* single Mg atom on freestanding pristine monolayer 1H-MoSe2, adatom binding site, substrate supercell of 81 atoms: HSE06+rVV10 on r2SCAN+rVV10 geometries HOMO energy relative to the vacuum level on the atom's side -4.57 eV, LUMO energy relative to the vacuum level on the atom's side -3.78 eV
* Cr adatom on a free-standing 1H-MoTe2 monolayer with a V_Te2 column vacancy (top and bottom Te of the same column missing), adatom binding site, substrate supercell of 61 atoms: HSE06+rVV10 on r2SCAN+rVV10 geometries HOMO energy relative to the vacuum level on the atom's side -4.94 eV, LUMO energy relative to the vacuum level on the atom's side -3.79 eV
* isolated platinum atom on a free-standing hexagonal BN monolayer with a quadruple vacancy, formed by removing one N atom and the three atoms bonded to it, adatom binding site, substrate supercell of 68 atoms: HSE06+rVV10 on r2SCAN+rVV10 geometries HOMO energy relative to the vacuum level on the atom's side -6.53 eV, LUMO energy relative to the vacuum level on the atom's side -5.28 eV
* one Ni atom on free-standing monolayer h-BN with a single B vacancy, where it lands, in a periodic sheet of 71 atoms: HSE06+rVV10 on r2SCAN+rVV10 geometries HOMO energy relative to the vacuum level on the atom's side -6.07 eV, LUMO energy relative to the vacuum level on the atom's side -4.27 eV
* Pt adatom on a free-standing 1H-WSe2 monolayer with a V_Se2 column vacancy (top and bottom Se of the same column missing), adatom binding site, substrate supercell of 79 atoms: HSE06+rVV10 on r2SCAN+rVV10 geometries HOMO energy relative to the vacuum level on the atom's side -5.49 eV, LUMO energy relative to the vacuum level on the atom's side -3.76 eV
* Rh on free-standing 1L h-BN with a V_B under +4% biaxial strain (tensile), adatom binding site, substrate supercell of 71 atoms: r2SCAN+rVV10 HOMO energy relative to the vacuum level on the atom's side -5.34 eV, LUMO energy relative to the vacuum level on the atom's side -3.22 eV
* one Na atom on a free-standing 1H-WS2 sheet with an O impurity on one S site of the upper surface, adsorbed from above, 81-atom sheet supercell: HSE06+rVV10 on r2SCAN+rVV10 geometries (remark: the spin state depends on the k-mesh) HOMO energy relative to the vacuum level on the atom's side -3.52 eV, LUMO energy relative to the vacuum level on the atom's side -3.27 eV
* Pt adatom on a free-standing 1H-MoTe2 monolayer with a V_Te2 column vacancy (top and bottom Te of the same column missing), adatom binding site, substrate supercell of 61 atoms: r2SCAN+rVV10 HOMO energy relative to the vacuum level on the atom's side -5.02 eV, LUMO energy relative to the vacuum level on the atom's side -3.96 eV